Calculations on one impact of a neutral 25 eV He atom on clean (100) surface of tungsten (incident along the normal, on a line that passes 0.81 Å from W at the top and 1.67 Å from W 1.5 Å below the top, slab at 0 K) with r2SCAN molecular dynamics (remark: one trajectory, not a mean) yield a max. He depth relative to the highest host atom (positive below, negative above) of 0.79 angstrom, a minimum projectile–W separation during the impact of 1.06 angstrom and a maximum recoil energy of any W target atom of 2.63 eV.